Simulation summary

With r²SCAN, we obtain for Co2AuGe4 in R-3m, #166 an electrons per atom (filled shells, Co 3d) of 8.0, a band centre from the Fermi level (filled shells, Co 3d) of -1.76 eV, an electrons per atom (filled shells, Au 5d) of 9.5, a band centre from the Fermi level (filled shells, Au 5d) of -5.06 eV, an electrons per atom (filled shells, Ge 4s) of 1.5 and a band centre from the Fermi level (filled shells, Ge 4s) of -8.91 eV.
With r²SCAN, we obtain for NiPt3Al in Cmcm an electrons per atom (filled shells, Ni 3d) of 8.7, a band centre from the Fermi level (filled shells, Ni 3d) of -2.07 eV, an electrons per atom (filled shells, Pt 5d) of 9.0, a band centre from the Fermi level (filled shells, Pt 5d) of -3.71 eV, an electrons per atom (filled shells, Al 3p) of 2.3 and a band centre from the Fermi level (filled shells, Al 3p) of -4.91 eV.